orthorhombic Zr$_2$IrSi (space group Amm2)
functional: r²SCAN
colour parameter L*: 81
CIELAB a*: -1
CIELAB b* (+ yellow, − blue): 8
C* (CIELAB color): 8

tetragonal Ca$_2$ZrPd$_9$ (space group P4/mmm)
functional: r²SCAN
colour parameter L*: 79
CIELAB a*: -2
CIELAB b* (+ yellow, − blue): 2
C* (CIELAB color): 3

monoclinic Y$_2$TaC$_2$ (space group C2/c)
functional: r²SCAN
colour parameter L*: 65
CIELAB a*: 2
CIELAB b* (+ yellow, − blue): 0.00
C* (CIELAB color): 3

tetragonal Sc$_5$Ag$_4$Ga (space group P4/mmm)
functional: r²SCAN
colour parameter L*: 71
CIELAB a*: 5
CIELAB b* (+ yellow, − blue): 2
C* (CIELAB color): 5

Pd2CeSi2 (space group I4/mmm)
functional: r²SCAN
colour parameter L*: 79
CIELAB a*: 1
CIELAB b* (+ yellow, − blue): 21
C* (CIELAB color): 21

monoclinic Y$_2$Ru$_2$Ge (space group C2/c)
functional: r²SCAN
colour parameter L*: 78
CIELAB a*: 1
CIELAB b* (+ yellow, − blue): 0.00
C* (CIELAB color): 1

tetragonal ZnIn$_4$ (space group I4/mmm)
functional: r²SCAN
colour parameter L*: 97
CIELAB a*: 0.00
CIELAB b* (+ yellow, − blue): 0.00
C* (CIELAB color): 0.00

MnNi4Pt (space group F-43m)
functional: r²SCAN
colour parameter L*: 82
CIELAB a*: 4
CIELAB b* (+ yellow, − blue): 2
C* (CIELAB color): 4

CuAgAu2 (space group P4/mmm)
functional: r²SCAN
colour parameter L*: 86
CIELAB a*: 3
CIELAB b* (+ yellow, − blue): 24
C* (CIELAB color): 24

monoclinic Ba$_3$Rh$_4$In$_2$ (space group C2/m)
functional: r²SCAN
colour parameter L*: 76
CIELAB a*: 1
CIELAB b* (+ yellow, − blue): -3
C* (CIELAB color): 3

rhombohedral Y$_3$MgSc$_3$S$_8$ (space group R$\bar{3}$m)
functional: r²SCAN
colour parameter L*: 43
CIELAB a*: 34
CIELAB b* (+ yellow, − blue): 18
C* (CIELAB color): 39

tetragonal Ca$_5$CuAg$_4$ (space group P4/mmm)
functional: r²SCAN
colour parameter L*: 85
CIELAB a*: -3
CIELAB b* (+ yellow, − blue): 16
C* (CIELAB color): 16

SrPd2InSi (space group P4/nmm)
functional: r²SCAN
colour parameter L*: 86
CIELAB a*: -2
CIELAB b* (+ yellow, − blue): 17
C* (CIELAB color): 17

monoclinic Pd$_8$SiTe$_2$ (space group C2/m)
functional: r²SCAN
colour parameter L*: 78
CIELAB a*: -1
CIELAB b* (+ yellow, − blue): 7
C* (CIELAB color): 7

tetragonal Rh$_3$SnB (space group I4/mcm)
functional: r²SCAN
colour parameter L*: 76
CIELAB a*: 2
CIELAB b* (+ yellow, − blue): 5
C* (CIELAB color): 6

orthorhombic MgPtZn (space group Amm2)
functional: r²SCAN
colour parameter L*: 83
CIELAB a*: 2
CIELAB b* (+ yellow, − blue): 6
C* (CIELAB color): 6

Ta$_2$GaC MAX phase
functional: r²SCAN
colour parameter L*: 73
CIELAB a*: 2
CIELAB b* (+ yellow, − blue): -1
C* (CIELAB color): 3

Ca2Cu4AlGe3 (space group P-4m2)
functional: r²SCAN
colour parameter L*: 78
CIELAB a*: -4
CIELAB b* (+ yellow, − blue): 15
C* (CIELAB color): 16

Sc2HfRu2 (space group Cmmm)
functional: r²SCAN
colour parameter L*: 76
CIELAB a*: 3
CIELAB b* (+ yellow, − blue): 8
C* (CIELAB color): 9

hexagonal Dy$_{12}$Re$_5$C$_{15}$ (space group P$\bar{6}$2m)
functional: r²SCAN
colour parameter L*: 71
CIELAB a*: 0.00
CIELAB b* (+ yellow, − blue): 0.00
C* (CIELAB color): 0.00

cubic Ba$_3$CaPt (space group Pm$\bar{3}$m)
functional: r²SCAN
colour parameter L*: 79
CIELAB a*: -3
CIELAB b* (+ yellow, − blue): 38
C* (CIELAB color): 38

monoclinic PdAu$_6$Al$_2$ (space group C2/m)
functional: r²SCAN
colour parameter L*: 82
CIELAB a*: 5
CIELAB b* (+ yellow, − blue): 8
C* (CIELAB color): 10

tetragonal Sn$_4$As$_2$P (space group I$\bar{4}$2m)
functional: r²SCAN+rVV10
colour parameter L*: 74
CIELAB a*: 3
CIELAB b* (+ yellow, − blue): -2
C* (CIELAB color): 3

cubic SrLaAuSn (space group F$\bar{4}$3m)
functional: r²SCAN
colour parameter L*: 81
CIELAB a*: -5
CIELAB b* (+ yellow, − blue): -1
C* (CIELAB color): 5